Calculated properties

hexagonal SnCuHf₄C₂ (No. 187)
functional: r²SCAN
volume: 16.4 Å³/atom

rhombohedral CsGdS₂O₈ (No. 155)
functional: r²SCAN
volume: 17.1 Å³/atom

PdV4Te8 (R-3m)
functional: r2SCAN+rVV10
volume: 25.5 Å³/atom

monoclinic Au₇Pd₅ (No. 12)
functional: r²SCAN
volume: 16.4 Å³/atom

rhombohedral ZnRu₂La₄ (No. 166)
functional: r²SCAN
volume: 27.6 Å³/atom

OsAsSe (P21/c)
functional: r²SCAN
volume: 17.8 Å³/atom

TaRhPt3 (C2/c)
functional: r²SCAN
volume: 15.2 Å³/atom

tetragonal CuNi₁₅Sb₄ (No. 123)
functional: r²SCAN
volume: 12.2 Å³/atom

tetragonal Bi₄Au₅ (No. 139)
functional: r²SCAN
volume: 23.6 Å³/atom

orthorhombic In₇SrK₂ (No. 63)
functional: r²SCAN
volume: 30.2 Å³/atom

orthorhombic Pb₂LiBr₆ (No. 58)
functional: r2SCAN+rVV10
volume: 31.6 Å³/atom

hexagonal PbAgSm (No. 186)
functional: r²SCAN
volume: 25.6 Å³/atom

monoclinic Be₂HgKF₈ (No. 12)
functional: r²SCAN
volume: 14.3 Å³/atom

monoclinic NpAc₂Rb₃S₆ (No. 12)
functional: r2SCAN+rVV10
volume: 31.2 Å³/atom

double perovskite Ca2FeWO6 (P21/c)
functional: r2SCAN+U
volume: 11.8 Å³/atom

orthorhombic PtNi₂W (No. 62)
functional: r²SCAN
volume: 12.8 Å³/atom

La2Pt4CuAs3 (P-4m2)
functional: r²SCAN
volume: 19.3 Å³/atom

triclinic C₁₄H₁₇NO (No. 2)
functional: r2SCAN+rVV10
volume: 8.3 Å³/atom

monoclinic TmPb₂SbO₆ (No. 15)
functional: r²SCAN
volume: 14.1 Å³/atom

monoclinic YAgRb₂Cl₆ (No. 14)
functional: r2SCAN+rVV10
volume: 28.6 Å³/atom

monoclinic Pd₈Te₂S (No. 12)
functional: r²SCAN
volume: 16.8 Å³/atom

rhombohedral Sn₂SbTe (No. 166)
functional: r2SCAN+rVV10
volume: 29.7 Å³/atom

Sn3Sb8 (R-3m)
functional: r2SCAN+rVV10
volume: 29.7 Å³/atom

orthorhombic Pt₂Sr₃Si₂ (No. 71)
functional: r²SCAN
volume: 25.8 Å³/atom